Relaxed structures from a DFT study of Ag at the Σ5 (310)[001] symmetric tilt grain boundary in bcc W

They can include metastable forms and reference structures, such as a clean host or a free molecule. Learned potentials proposed many of the starting structures, and made any amorphous part.

A periodic cell (AgW129), relaxed in r2SCAN with the first 15 atoms held:
130
Lattice="7.9225 5.0106 0 -7.9225 5.0106 0 0 0 26.6772" pbc="T T T"
W -6.338 4.475 0
W -3.169 4.475 0
W 0 4.475 0
W 3.169 4.476 0
W 6.338 4.475 0
W 0.373 1.506 1.23
W -4.381 6.518 1.23
W -1.212 6.517 1.23
W 1.957 6.517 1.23
W 5.126 6.517 1.23
W -0.372 1.506 25.447
W -5.125 6.518 25.447
W -1.957 6.517 25.447
W 1.212 6.517 25.447
W 4.381 6.517 25.447
W -4.459 3.512 2.146
W -1.29 3.512 2.146
W 1.88 3.512 2.148
W 5.049 3.511 2.145
W 0.295 8.523 2.15
W -6.037 5.496 3.161
W -2.868 5.498 3.167
W 0.301 5.496 3.162
W 3.47 5.497 3.163
W 6.638 5.497 3.162
W -2.871 2.506 4.174
W 0.298 2.507 4.175
W 3.468 2.505 4.173
W -1.285 7.516 4.173
W 1.884 7.518 4.174
W -4.459 4.502 5.162
W -1.292 4.503 5.162
W 1.876 4.505 5.164
W 5.047 4.502 5.161
W 0.295 9.513 5.166
W -1.291 1.493 6.16
W 1.878 1.494 6.156
W -2.875 6.506 6.174
W 0.291 6.504 6.157
W 3.464 6.503 6.16
W -2.876 3.497 7.172
W 0.293 3.497 7.175
W 3.464 3.491 7.166
W -1.294 8.507 7.17
W 1.875 8.506 7.173
W 0.291 0.49 8.163
W -4.466 5.496 8.165
W -1.3 5.503 8.171
W 1.865 5.499 8.167
W 5.041 5.499 8.165
W -1.296 2.487 9.162
W 1.872 2.48 9.156
W -2.882 7.51 9.193
W 0.286 7.49 9.159
W 3.46 7.499 9.162
W 3.421 4.521 10.124
W 6.643 4.518 10.147
W -6.061 4.496 10.171
W -2.88 4.496 10.176
W 0.279 4.503 10.18
W 0.275 1.482 11.186
W -4.507 6.454 11.167
W -1.322 6.479 11.199
W 1.855 6.495 11.189
W 5.022 6.456 11.191
W -4.41 3.48 12.103
W -1.238 3.46 12.106
W 1.944 3.496 12.092
Ag 5.026 3.512 12.11
W 0.327 8.503 12.093
W -6.339 5.534 13.339
W -3.162 5.517 13.307
W -0.005 5.532 13.335
W 3.164 5.579 13.365
W 6.343 5.676 13.406
W -5.094 3.51 14.573
W -1.928 3.512 14.583
W 1.216 3.5 14.563
W 4.434 3.502 14.634
W -0.336 8.529 14.578
W -0.276 1.505 15.511
W -5.025 6.523 15.465
W -1.86 6.509 15.482
W 1.302 6.512 15.48
W 4.48 6.524 15.498
W -6.622 4.524 16.505
W -3.458 4.531 16.51
W -0.281 4.531 16.508
W 2.89 4.518 16.491
W 6.045 4.52 16.508
W -1.875 2.503 17.525
W 1.3 2.503 17.522
W -3.457 7.509 17.528
W -0.289 7.512 17.52
W 2.877 7.509 17.518
W -0.289 0.502 18.511
W -5.044 5.515 18.504
W -1.877 5.514 18.507
W 1.292 5.516 18.508
W 4.463 5.515 18.51
W -3.464 3.512 19.506
W -0.292 3.512 19.505
W 2.876 3.514 19.5
W -1.878 8.521 19.505
W 1.29 8.522 19.505
W -1.879 1.504 20.519
W 1.289 1.503 20.519
W -3.464 6.513 20.521
W -0.294 6.515 20.516
W 2.873 6.515 20.519
W -5.05 4.512 21.513
W -1.881 4.512 21.514
W 1.289 4.511 21.515
W 4.457 4.512 21.514
W -0.297 9.523 21.516
W -3.471 2.513 22.503
W -0.301 2.513 22.503
W 2.868 2.514 22.503
W -1.886 7.524 22.504
W 1.283 7.523 22.503
W -6.64 5.501 23.515
W -3.471 5.501 23.515
W -0.302 5.502 23.515
W 2.867 5.501 23.515
W 6.037 5.502 23.515
W -5.051 3.515 24.531
W -1.882 3.515 24.531
W 1.288 3.514 24.532
W 4.457 3.515 24.531
W -0.297 8.525 24.532

A periodic cell (AgW129), relaxed in r2SCAN with the first 15 atoms held:
130
Lattice="7.9225 5.0106 0 -7.9225 5.0106 0 0 0 26.6772" pbc="T T T"
W -6.338 4.475 0
W -3.169 4.475 0
W 0 4.475 0
W 3.169 4.476 0
W 6.338 4.475 0
W 0.373 1.506 1.23
W -4.381 6.518 1.23
W -1.212 6.517 1.23
W 1.957 6.517 1.23
W 5.126 6.517 1.23
W -0.372 1.506 25.447
W -5.125 6.518 25.447
W -1.957 6.517 25.447
W 1.212 6.517 25.447
W 4.381 6.517 25.447
W -4.455 3.512 2.146
W -1.287 3.513 2.146
W 1.883 3.513 2.147
W 5.052 3.513 2.146
W 0.298 8.524 2.148
W -6.033 5.498 3.163
W -2.864 5.499 3.161
W 0.305 5.498 3.164
W 3.474 5.498 3.163
W 6.643 5.499 3.162
W -2.864 2.51 4.175
W 0.305 2.508 4.175
W 3.474 2.51 4.175
W -1.279 7.521 4.175
W 1.89 7.519 4.175
W -4.452 4.506 5.161
W -1.282 4.507 5.162
W 1.887 4.509 5.163
W 5.056 4.509 5.162
W 0.302 9.518 5.165
W -1.279 1.497 6.16
W 1.889 1.499 6.16
W -2.864 6.51 6.157
W 0.306 6.51 6.162
W 3.475 6.509 6.162
W -2.864 3.505 7.177
W 0.306 3.506 7.171
W 3.475 3.505 7.172
W -1.28 8.515 7.176
W 1.89 8.515 7.172
W 0.304 0.494 8.172
W -4.45 5.503 8.158
W -1.283 5.503 8.165
W 1.886 5.508 8.172
W 5.054 5.508 8.171
W -1.278 2.489 9.156
W 1.883 2.498 9.153
W -2.868 7.504 9.151
W 0.307 7.506 9.162
W 3.473 7.506 9.164
W -6.035 4.514 10.171
W -2.857 4.511 10.173
W 0.309 4.511 10.175
W 3.472 4.518 10.173
W 6.633 4.515 10.175
W -4.468 6.5 11.119
W 0.284 1.484 11.195
W -1.272 6.49 11.166
W 1.886 6.495 11.201
W 5.044 6.5 11.199
W -4.375 3.493 12.1
W -1.201 3.483 12.116
W 1.971 3.478 12.11
W 5.123 3.492 12.099
W 0.359 8.504 12.107
W -6.324 5.508 13.314
W 3.164 5.52 13.337
W 6.34 5.521 13.34
Ag -3.174 5.748 13.34
W -0.016 5.508 13.362
W -5.138 3.485 14.561
W -1.967 3.497 14.576
W 1.222 3.494 14.57
W 4.383 3.493 14.579
W -0.387 8.489 14.568
W -0.306 1.487 15.475
W -5.071 6.493 15.51
W 1.296 6.497 15.482
W 4.46 6.502 15.476
W -1.874 6.504 15.557
W -6.65 4.513 16.502
W -3.484 4.514 16.505
W -0.306 4.516 16.505
W 2.871 4.517 16.502
W 6.031 4.521 16.505
W -1.889 2.498 17.514
W 1.278 2.499 17.514
W -3.469 7.506 17.526
W -0.298 7.509 17.524
W 2.862 7.502 17.521
W -0.304 0.498 18.505
W -5.058 5.505 18.513
W -1.891 5.504 18.519
W 1.278 5.506 18.505
W 4.449 5.509 18.505
W -3.475 3.506 19.5
W -0.306 3.506 19.505
W 2.863 3.506 19.501
W -1.892 8.517 19.505
W 1.278 8.518 19.506
W -1.891 1.499 20.516
W 1.277 1.501 20.515
W -3.475 6.51 20.521
W -0.304 6.51 20.517
W 2.863 6.509 20.518
W -5.058 4.507 21.515
W -1.888 4.506 21.515
W 1.281 4.509 21.512
W 4.449 4.509 21.515
W -0.304 9.52 21.514
W -3.477 2.51 22.502
W -0.308 2.509 22.502
W 2.861 2.51 22.503
W -1.892 7.52 22.502
W 1.276 7.519 22.502
W -6.643 5.498 23.513
W -3.475 5.499 23.516
W -0.306 5.498 23.514
W 2.863 5.499 23.515
W 6.032 5.499 23.514
W -5.054 3.513 24.532
W -1.885 3.512 24.532
W 1.284 3.513 24.529
W 4.453 3.514 24.531
W -0.3 8.523 24.53

A periodic cell (AgW129), relaxed in r2SCAN with the first 15 atoms held:
130
Lattice="7.9225 5.0106 0 -7.9225 5.0106 0 0 0 26.6772" pbc="T T T"
W -6.338 4.475 0
W -3.169 4.475 0
W 0 4.475 0
W 3.169 4.476 0
W 6.338 4.475 0
W 0.373 1.506 1.23
W -4.381 6.518 1.23
W -1.212 6.517 1.23
W 1.957 6.517 1.23
W 5.126 6.517 1.23
W -0.372 1.506 25.447
W -5.125 6.518 25.447
W -1.957 6.517 25.447
W 1.212 6.517 25.447
W 4.381 6.517 25.447
W -4.454 3.51 2.148
W -1.285 3.511 2.15
W 1.885 3.511 2.148
W 5.053 3.511 2.147
W 0.299 8.522 2.147
W -6.032 5.497 3.163
W -2.863 5.495 3.161
W 0.308 5.495 3.161
W 3.477 5.497 3.162
W 6.645 5.495 3.162
W -2.862 2.505 4.173
W 0.306 2.505 4.173
W 3.474 2.506 4.177
W -1.277 7.515 4.175
W 1.892 7.518 4.175
W -4.45 4.503 5.162
W -1.281 4.504 5.172
W 1.887 4.504 5.161
W 5.058 4.503 5.164
W 0.303 9.513 5.165
W -1.278 1.492 6.158
W 1.893 1.492 6.16
W -2.861 6.502 6.154
W 0.306 6.502 6.156
W 3.474 6.502 6.161
W -2.861 3.496 7.164
W 0.308 3.496 7.167
W 3.472 3.5 7.17
W -1.278 8.51 7.172
W 1.893 8.51 7.172
W 0.302 0.493 8.174
W -4.453 5.496 8.167
W -1.281 5.509 8.187
W 1.889 5.495 8.166
W 5.059 5.505 8.169
W -2.885 7.515 9.136
W -1.277 2.476 9.159
W 1.897 2.479 9.162
W 0.321 7.503 9.155
W 3.473 7.491 9.16
W -2.879 4.47 10.141
W -6.034 4.515 10.177
W 0.332 4.476 10.152
W 3.482 4.514 10.18
W 6.655 4.489 10.18
W 0.303 1.499 11.2
Ag -1.338 6.439 11.238
W -4.419 6.504 11.195
W 1.846 6.494 11.183
W 5.042 6.494 11.189
W -4.382 3.498 12.099
W -1.219 3.525 12.089
W 1.962 3.504 12.108
W 5.14 3.535 12.14
W 0.427 8.538 12.126
W 3.174 5.569 13.334
W 6.326 5.564 13.336
W -3.252 5.516 13.413
W -6.355 5.557 13.37
W 0.021 5.569 13.43
W -5.127 3.499 14.57
W -1.947 3.5 14.57
W 1.212 3.524 14.567
W 4.37 3.519 14.558
W -0.375 8.53 14.569
W -0.3 1.505 15.496
W -5.051 6.51 15.497
W -1.881 6.519 15.475
W 1.288 6.51 15.5
W 4.45 6.514 15.495
W -6.644 4.526 16.509
W -3.473 4.523 16.508
W -0.311 4.528 16.509
W 2.862 4.524 16.509
W 6.028 4.527 16.505
W -1.892 2.503 17.521
W 1.275 2.504 17.52
W -3.477 7.512 17.514
W -0.311 7.516 17.515
W 2.863 7.516 17.524
W -0.308 0.504 18.509
W -5.06 5.515 18.509
W -1.892 5.516 18.504
W 1.278 5.516 18.508
W 4.448 5.513 18.509
W -3.476 3.511 19.504
W -0.308 3.513 19.505
W 2.861 3.513 19.505
W -1.893 8.523 19.503
W 1.276 8.523 19.505
W -1.893 1.504 20.518
W 1.276 1.504 20.517
W -3.477 6.515 20.516
W -0.308 6.516 20.517
W 2.861 6.515 20.519
W -5.06 4.513 21.514
W -1.89 4.513 21.514
W 1.278 4.512 21.514
W 4.447 4.511 21.514
W -0.307 9.523 21.514
W -3.479 2.513 22.503
W -0.31 2.513 22.503
W 2.859 2.513 22.503
W -1.894 7.524 22.503
W 1.275 7.524 22.503
W -6.645 5.501 23.515
W -3.475 5.501 23.515
W -0.307 5.501 23.515
W 2.862 5.502 23.515
W 6.031 5.502 23.515
W -5.054 3.514 24.531
W -1.885 3.515 24.532
W 1.284 3.515 24.532
W 4.453 3.515 24.531
W -0.3 8.525 24.531

A periodic cell (AgW129), relaxed in r2SCAN with the first 15 atoms held:
130
Lattice="7.9225 5.0106 0 -7.9225 5.0106 0 0 0 26.6772" pbc="T T T"
W -6.338 4.475 0
W -3.169 4.475 0
W 0 4.475 0
W 3.169 4.476 0
W 6.338 4.475 0
W 0.373 1.506 1.23
W -4.381 6.518 1.23
W -1.212 6.517 1.23
W 1.957 6.517 1.23
W 5.126 6.517 1.23
W -0.372 1.506 25.447
W -5.125 6.518 25.447
W -1.957 6.517 25.447
W 1.212 6.517 25.447
W 4.381 6.517 25.447
W -4.454 3.513 2.147
W -1.286 3.512 2.146
W 1.883 3.514 2.148
W 5.052 3.512 2.146
W 0.299 8.522 2.144
W -6.03 5.5 3.163
W -2.861 5.496 3.161
W 0.306 5.496 3.16
W 3.476 5.498 3.164
W 6.644 5.497 3.163
W -2.86 2.507 4.176
W 0.306 2.509 4.175
W 3.478 2.509 4.172
W -1.276 7.521 4.183
W 1.892 7.52 4.172
W -4.449 4.505 5.165
W -1.281 4.506 5.164
W 1.891 4.505 5.164
W 5.059 4.505 5.159
W 0.303 9.514 5.154
W -1.278 1.499 6.158
W 1.898 1.501 6.155
W -2.862 6.509 6.159
W 0.307 6.505 6.154
W 3.472 6.51 6.156
W -2.861 3.507 7.175
W 0.305 3.509 7.177
W 3.474 3.499 7.173
W -1.277 8.518 7.197
W 1.894 8.51 7.171
W 0.333 0.518 8.125
W -4.45 5.5 8.171
W -1.281 5.492 8.171
W 1.89 5.499 8.168
W 5.038 5.519 8.153
W 0.332 7.466 9.14
W -1.282 2.463 9.181
W 1.885 2.495 9.164
W -2.886 7.482 9.158
W 3.479 7.502 9.164
Ag 6.693 4.515 10.147
W -6.07 4.519 10.172
W -2.877 4.513 10.176
W 0.307 4.513 10.177
W 3.497 4.518 10.173
W 0.315 1.528 11.231
W -4.46 6.504 11.192
W -1.288 6.515 11.166
W 1.874 6.498 11.189
W 5.022 6.521 11.235
W -4.41 3.509 12.105
W -1.232 3.513 12.108
W 1.956 3.506 12.111
W 5.089 3.463 12.121
W 0.389 8.483 12.145
W -6.341 5.517 13.349
W -3.177 5.543 13.338
W -0.01 5.555 13.34
W 3.164 5.559 13.34
W 6.32 5.523 13.354
W -5.12 3.491 14.581
W -1.956 3.499 14.574
W 1.215 3.502 14.566
W 4.382 3.493 14.561
W -0.365 8.499 14.585
W -0.301 1.488 15.48
W -5.057 6.501 15.489
W -1.888 6.502 15.491
W 1.284 6.503 15.491
W 4.456 6.497 15.492
W -6.643 4.518 16.51
W -3.474 4.516 16.507
W -0.307 4.515 16.502
W 2.861 4.517 16.508
W 6.03 4.517 16.513
W -1.892 2.494 17.518
W 1.275 2.494 17.516
W -3.478 7.505 17.516
W -0.307 7.504 17.519
W 2.863 7.506 17.521
W -0.307 0.496 18.506
W -5.06 5.506 18.507
W -1.891 5.506 18.507
W 1.278 5.505 18.505
W 4.448 5.506 18.507
W -3.476 3.505 19.503
W -0.308 3.505 19.502
W 2.861 3.505 19.504
W -1.892 8.515 19.504
W 1.277 8.514 19.504
W -1.892 1.498 20.518
W 1.276 1.498 20.517
W -3.477 6.509 20.516
W -0.308 6.508 20.518
W 2.861 6.508 20.517
W -5.06 4.507 21.514
W -1.891 4.507 21.514
W 1.278 4.507 21.512
W 4.447 4.507 21.513
W -0.306 9.518 21.513
W -3.479 2.509 22.502
W -0.309 2.509 22.502
W 2.86 2.508 22.503
W -1.894 7.519 22.503
W 1.275 7.519 22.502
W -6.645 5.498 23.515
W -3.476 5.499 23.515
W -0.307 5.498 23.515
W 2.862 5.498 23.515
W 6.031 5.499 23.515
W -5.055 3.513 24.531
W -1.886 3.512 24.531
W 1.283 3.513 24.53
W 4.452 3.512 24.531
W -0.301 8.524 24.531

A slab (AgW129), relaxed in r2SCAN with the first 15 atoms held:
130
Lattice="7.9225 5.0106 0 -7.9225 5.0106 0 0 0 37.97" pbc="T T F"
W -0.352 1.51 18.25
W -5.105 6.521 18.25
W -1.937 6.521 18.25
W 1.232 6.521 18.25
W 4.401 6.521 18.25
W -6.332 4.482 19.484
W -3.163 4.482 19.484
W 0.006 4.482 19.484
W 3.174 4.482 19.484
W 6.343 4.482 19.484
W 0.369 1.511 20.71
W -4.384 6.522 20.71
W -1.216 6.522 20.71
W 1.953 6.522 20.71
W 5.122 6.522 20.71
W -6.63 5.437 6.496
W -3.461 5.437 6.496
W -0.292 5.437 6.496
W 2.877 5.437 6.496
W 6.046 5.437 6.496
W -5.048 3.552 7.309
W -1.879 3.552 7.308
W 1.29 3.552 7.309
W 4.459 3.552 7.308
W -0.294 8.563 7.308
W -0.293 1.512 8.281
W -5.046 6.522 8.281
W -1.877 6.522 8.281
W 1.292 6.522 8.281
W 4.461 6.522 8.281
W -6.629 4.5 9.32
W -3.46 4.5 9.32
W -0.291 4.5 9.32
W 2.878 4.5 9.32
W 6.047 4.5 9.32
W -1.875 2.492 10.307
W 1.294 2.492 10.306
W -3.46 7.503 10.306
W -0.291 7.503 10.306
W 2.878 7.503 10.306
W -0.294 0.498 11.31
W -5.047 5.509 11.309
W -1.878 5.509 11.31
W 1.291 5.509 11.31
W 4.46 5.509 11.31
W -3.466 3.509 12.31
W -0.297 3.509 12.31
W 2.873 3.509 12.31
W -1.881 8.52 12.31
W 1.288 8.52 12.31
W -1.875 1.504 13.316
W 1.294 1.504 13.316
W -3.459 6.514 13.316
W -0.29 6.514 13.316
W 2.879 6.514 13.316
W -5.043 4.514 14.317
W -1.874 4.514 14.317
W 1.296 4.514 14.317
W 4.464 4.514 14.317
W -0.289 9.524 14.317
W -3.462 2.516 15.304
W -0.293 2.516 15.304
W 2.876 2.516 15.304
W -1.878 7.526 15.304
W 1.291 7.527 15.304
W -6.63 5.504 16.316
W -3.461 5.504 16.316
W -0.292 5.504 16.316
W 2.877 5.504 16.317
W 6.046 5.504 16.316
W -5.04 3.517 17.336
W -1.871 3.517 17.336
W 1.298 3.517 17.337
W 4.467 3.517 17.337
W -0.286 8.528 17.336
W -4.456 3.521 21.631
W -1.287 3.52 21.63
W 1.883 3.52 21.632
W 5.051 3.52 21.63
W 0.298 8.531 21.633
W -6.036 5.507 22.649
W 0.302 5.506 22.649
W -2.867 5.508 22.653
W 3.471 5.508 22.651
W 6.64 5.508 22.651
W -2.866 2.518 23.659
W 0.302 2.52 23.66
W 3.471 2.518 23.661
W -1.281 7.529 23.661
W 1.889 7.53 23.659
W -4.452 4.513 24.647
W -1.285 4.513 24.646
W 5.054 4.516 24.65
W 1.883 4.519 24.652
W 0.302 9.529 24.652
W 1.883 1.511 25.643
W 0.3 6.521 25.643
W -1.287 1.509 25.651
W -2.869 6.519 25.658
W 3.471 6.519 25.651
W -2.865 3.511 26.66
W 0.307 3.513 26.659
W 3.478 3.512 26.653
W -1.285 8.523 26.654
W 1.887 8.524 26.658
W -4.449 5.51 27.64
W -1.281 5.509 27.639
W 0.302 0.495 27.655
W 1.891 5.505 27.655
W 5.058 5.503 27.667
W -1.285 2.509 28.644
W 1.893 2.494 28.639
W 0.297 7.504 28.638
W 3.474 7.519 28.644
W -2.867 7.519 28.671
W -6.051 4.524 29.692
W -2.868 4.531 29.7
W 0.311 4.525 29.696
W 3.454 4.532 29.666
W 6.65 4.532 29.666
W 0.282 1.564 30.647
W -4.521 6.547 30.585
W -1.218 6.554 30.581
W 1.901 6.576 30.648
W 5.054 6.557 30.672
W -4.434 3.426 31.471
W -1.299 3.424 31.471
W 1.899 3.482 31.47
W 0.292 8.497 31.468
Ag 5.05 3.627 31.818

A slab (AgW130), relaxed in r2SCAN with the first 15 atoms held:
131
Lattice="7.9225 5.0106 0 -7.9225 5.0106 0 0 0 37.97" pbc="T T F"
W -0.352 1.51 18.25
W -5.105 6.521 18.25
W -1.937 6.521 18.25
W 1.232 6.521 18.25
W 4.401 6.521 18.25
W -6.332 4.482 19.484
W -3.163 4.482 19.484
W 0.006 4.482 19.484
W 3.174 4.482 19.484
W 6.343 4.482 19.484
W 0.369 1.511 20.71
W -4.384 6.522 20.71
W -1.216 6.522 20.71
W 1.953 6.522 20.71
W 5.122 6.522 20.71
W -6.628 5.439 6.496
W -3.459 5.439 6.496
W -0.291 5.439 6.496
W 2.878 5.439 6.496
W 6.047 5.439 6.496
W -5.047 3.554 7.308
W -1.878 3.554 7.308
W 1.291 3.554 7.308
W 4.46 3.554 7.308
W -0.293 8.565 7.308
W -0.291 1.513 8.281
W -5.045 6.524 8.281
W -1.876 6.524 8.281
W 1.293 6.524 8.281
W 4.462 6.524 8.281
W -6.628 4.502 9.32
W -3.459 4.502 9.32
W -0.29 4.502 9.32
W 2.879 4.502 9.32
W 6.048 4.502 9.32
W -1.874 2.493 10.306
W 1.295 2.493 10.306
W -3.459 7.504 10.306
W -0.289 7.504 10.306
W 2.879 7.504 10.306
W -0.293 0.5 11.309
W -5.046 5.51 11.309
W -1.877 5.51 11.309
W 1.292 5.51 11.309
W 4.46 5.51 11.309
W -3.465 3.51 12.31
W -0.296 3.51 12.31
W 2.873 3.511 12.31
W -1.88 8.521 12.31
W 1.289 8.521 12.31
W -1.874 1.505 13.316
W 1.295 1.505 13.316
W -3.458 6.515 13.316
W -0.29 6.516 13.316
W 2.88 6.516 13.316
W -5.042 4.515 14.317
W -1.873 4.515 14.317
W 1.296 4.515 14.317
W 4.465 4.515 14.317
W -0.288 9.525 14.317
W -3.462 2.517 15.304
W -0.293 2.517 15.304
W 2.876 2.517 15.304
W -1.877 7.527 15.304
W 1.291 7.527 15.304
W -6.629 5.504 16.316
W -3.46 5.504 16.316
W -0.291 5.504 16.316
W 2.878 5.504 16.316
W 6.047 5.504 16.316
W -5.04 3.517 17.336
W -1.871 3.517 17.337
W 1.298 3.517 17.336
W 4.467 3.517 17.336
W -0.286 8.528 17.336
W -4.455 3.518 21.631
W -1.286 3.518 21.631
W 1.883 3.518 21.631
W 5.052 3.518 21.631
W 0.298 8.529 21.63
W -2.866 5.504 22.649
W 0.303 5.504 22.65
W 6.641 5.504 22.648
W -6.035 5.505 22.65
W 3.471 5.504 22.65
W -2.866 2.515 23.66
W 0.304 2.515 23.66
W 3.472 2.515 23.66
W -1.28 7.526 23.66
W 1.888 7.526 23.659
W -1.284 4.512 24.649
W 5.054 4.512 24.649
W -4.454 4.511 24.651
W 1.885 4.512 24.65
W 0.302 9.522 24.651
W -1.284 1.503 25.644
W 1.885 1.504 25.648
W -2.868 6.514 25.644
W 0.301 6.514 25.649
W 3.469 6.514 25.648
W -2.865 3.507 26.655
W 0.306 3.506 26.657
W 3.471 3.506 26.656
W -1.28 8.517 26.655
W 1.889 8.516 26.658
W 0.305 0.493 27.659
W -4.448 5.503 27.659
W -1.277 5.498 27.655
W 1.889 5.497 27.663
W 5.056 5.498 27.655
W -1.286 2.498 28.632
W 1.888 2.494 28.647
W -2.86 7.509 28.632
W 0.304 7.504 28.645
W 3.472 7.504 28.646
W -6.037 4.504 29.671
W -2.872 4.517 29.675
W 0.3 4.514 29.686
W 3.47 4.514 29.686
W 6.642 4.517 29.675
W -1.281 6.546 30.646
W 5.048 6.547 30.647
W 0.269 1.557 30.665
W -4.422 6.568 30.666
W 1.885 6.556 30.668
W -4.453 3.438 31.49
W -1.311 3.434 31.465
W 1.888 3.41 31.484
W 5.09 3.435 31.465
W 0.305 8.448 31.49
Ag -6.037 5.565 32.715

A slab (AgW129), relaxed in r2SCAN with the first 15 atoms held:
130
Lattice="7.9225 5.0106 0 -7.9225 5.0106 0 0 0 37.97" pbc="T T F"
W -0.352 1.51 18.25
W -5.105 6.521 18.25
W -1.937 6.521 18.25
W 1.232 6.521 18.25
W 4.401 6.521 18.25
W -6.332 4.482 19.484
W -3.163 4.482 19.484
W 0.006 4.482 19.484
W 3.174 4.482 19.484
W 6.343 4.482 19.484
W 0.369 1.511 20.71
W -4.384 6.522 20.71
W -1.216 6.522 20.71
W 1.953 6.522 20.71
W 5.122 6.522 20.71
Ag -1.877 7.579 5.243
W -6.6 5.442 6.498
W -3.455 5.448 6.474
W -0.296 5.448 6.474
W 2.849 5.441 6.498
W 6.046 5.415 6.479
W -5.043 3.545 7.319
W 1.287 3.546 7.319
W -1.878 3.551 7.298
W 4.43 3.562 7.301
W -0.264 8.573 7.301
W -0.29 1.511 8.277
W -5.042 6.525 8.289
W -1.876 6.511 8.294
W 1.289 6.526 8.289
W 4.46 6.522 8.278
W -6.622 4.506 9.331
W -3.459 4.5 9.317
W -0.291 4.5 9.317
W 2.873 4.506 9.331
W 6.048 4.501 9.315
W -1.874 2.492 10.302
W 1.292 2.494 10.309
W -3.46 7.51 10.306
W -0.289 7.51 10.306
W 2.881 7.504 10.309
W -0.295 0.501 11.309
W -5.046 5.512 11.31
W -1.878 5.511 11.307
W 1.291 5.513 11.31
W 4.462 5.512 11.309
W -3.464 3.511 12.309
W -0.297 3.511 12.309
W 2.873 3.511 12.313
W -1.88 8.522 12.31
W 1.289 8.522 12.313
W -1.874 1.506 13.316
W 1.295 1.506 13.317
W -3.458 6.515 13.316
W -0.291 6.515 13.316
W 2.879 6.516 13.318
W -5.042 4.515 14.316
W -1.873 4.515 14.317
W 1.296 4.515 14.317
W 4.465 4.514 14.316
W -0.289 9.525 14.316
W -3.462 2.517 15.304
W -0.294 2.517 15.304
W 2.876 2.517 15.305
W -1.877 7.527 15.303
W 1.291 7.527 15.305
W -6.629 5.504 16.316
W -3.46 5.505 16.317
W -0.292 5.505 16.317
W 2.877 5.504 16.317
W 6.047 5.504 16.316
W -5.04 3.517 17.336
W -1.871 3.517 17.336
W 1.298 3.517 17.336
W 4.468 3.518 17.337
W -0.286 8.528 17.337
W -4.455 3.52 21.631
W -1.286 3.52 21.63
W 1.884 3.519 21.633
W 5.052 3.519 21.63
W 0.299 8.53 21.634
W -6.036 5.505 22.648
W 0.303 5.504 22.648
W 6.641 5.506 22.649
W -2.867 5.507 22.652
W 3.472 5.506 22.65
W -2.865 2.515 23.661
W 0.302 2.517 23.66
W 3.471 2.515 23.661
W -1.279 7.526 23.661
W 1.89 7.527 23.659
W -4.453 4.51 24.646
W -1.284 4.51 24.645
W 5.054 4.512 24.649
W 1.883 4.516 24.653
W 0.302 9.526 24.654
W -1.288 1.504 25.647
W 1.883 1.506 25.643
W 0.302 6.516 25.644
W 3.472 6.514 25.649
W -2.869 6.514 25.66
W -2.864 3.509 26.659
W 0.306 3.508 26.657
W 3.48 3.503 26.651
W -1.287 8.514 26.652
W 1.889 8.519 26.656
W -4.446 5.508 27.63
W -1.284 5.508 27.629
W 0.295 0.484 27.66
W 1.899 5.495 27.661
W 5.058 5.49 27.667
W -1.289 2.502 28.634
W 1.889 2.485 28.638
W 0.301 7.495 28.638
W 3.478 7.513 28.634
W -2.867 7.52 28.694
W -6.048 4.522 29.685
W -2.868 4.538 29.703
W 0.311 4.521 29.688
W 3.471 4.505 29.68
W 6.634 4.504 29.68
W 0.251 1.542 30.642
W -4.567 6.558 30.565
W -1.17 6.563 30.563
W 1.934 6.554 30.642
W 5.054 6.561 30.635
W -4.401 3.412 31.476
W -1.329 3.411 31.475
W 1.826 3.489 31.46
W 0.367 8.502 31.459
